Computed values

compound	symmetry	system	theory	theoretical band gap [eV]
ordered Ta0.5Nb1.5AsN	No. 8	at 3 GPa	HSEsol	0.00
Sr2AgBi	No. 123	P4/mmm configuration, 67% heteroatomic pairs	GGA-PBEsol	0.00